DFT results

compound  space group  system  method  remark  result
protoenstatite (magnesium metasilicate)  -  Ru at an interstitial site  r2SCAN, against HSE06's band edges  -  donor ionization energy ΔED from the conduction band edge 1.99 eV; trap depth of the deepest defect level, relative to the nearest band edge 3.22 eV; acceptor ionization energy ΔEA from the valence band edge 4.64 eV
ordered BeSnAs0.5P1.5  C2  C at an interstitial site  r2SCAN, against HSE06's band edges  -  donor ionization energy ΔED from the conduction band edge 0.73 eV; trap depth of the deepest defect level, relative to the nearest band edge 0.73 eV
BaTa6O16  Amm2  Ti on Ta's site  r2SCAN, against HSE06's band edges  -  donor ionization energy ΔED from the conduction band edge 3.06 eV; acceptor ionization energy ΔEA from the valence band edge 0.63 eV; trap depth of the deepest defect level, relative to the nearest band edge 0.63 eV
rhombohedral BiAlO3  R3c  N at an interstitial site  r2SCAN, against HSE06's band edges  -  donor ionization energy ΔED from the conduction band edge 2.31 eV; acceptor ionization energy ΔEA from the valence band edge 2.03 eV; trap depth of the deepest defect level, relative to the nearest band edge 2.03 eV
ordered W0.5Mo0.5O3  Amm2  Ta replacing W  r2SCAN, against HSE06's band edges  -  donor ionization energy ΔED from the conduction band edge 1.65 eV; acceptor ionization energy ΔEA from the valence band edge 1.07 eV; trap depth of the deepest defect level, relative to the nearest band edge 1.07 eV
Ga7Te10  R32  Cd at an interstitial site  r2SCAN+rVV10, against HSE06's band edges  -  donor ionization energy ΔED from the conduction band edge 0.47 eV; trap depth of the deepest defect level, relative to the nearest band edge 0.47 eV
Sc2Se2S  C2/m  interstitial Ag  a hydrogen-like model (on r2SCAN's band mass)  a hydrogen-like estimate  donor ionization energy ΔED from the conduction band edge 0.01 eV; trap depth of the deepest defect level, relative to the nearest band edge 0.01 eV
calcium-ferrite-type CaGa2O4  Pnma  Co replacing Ga  r2SCAN, against HSE06's band edges  -  donor ionization energy ΔED from the conduction band edge 3.44 eV; acceptor ionization energy ΔEA from the valence band edge 3.40 eV; trap depth of the deepest defect level, relative to the nearest band edge 1.68 eV
In3AlP4  P-43m  Au on In's site  r2SCAN, against HSE06's band edges  -  donor ionization energy ΔED from the conduction band edge 1.96 eV; acceptor ionization energy ΔEA from the valence band edge 0.76 eV; trap depth of the deepest defect level, relative to the nearest band edge 0.76 eV
calcium ferrite-type CaAl2O4  Pnma  Al on Ca's site  r2SCAN, against HSE06's band edges  -  donor ionization energy ΔED from the conduction band edge 1.29 eV; acceptor ionization energy ΔEA from the valence band edge 6.15 eV; trap depth of the deepest defect level, relative to the nearest band edge 1.29 eV
monoclinic Y2MoO6  -  H at an interstitial site  r2SCAN, against HSE06's band edges  -  donor ionization energy ΔED from the conduction band edge 0.99 eV; trap depth of the deepest defect level, relative to the nearest band edge 0.99 eV; formation energy of H_i⁺ at the VBM relative to H2 gas -1.62 eV
Hg2CdTe2Se  Cmc2_1  Na at an interstitial site  a hydrogen-like model (on r2SCAN+rVV10's band mass)  a hydrogen-like estimate  donor ionization energy ΔED from the conduction band edge 0.00 eV; trap depth of the deepest defect level, relative to the nearest band edge 0.00 eV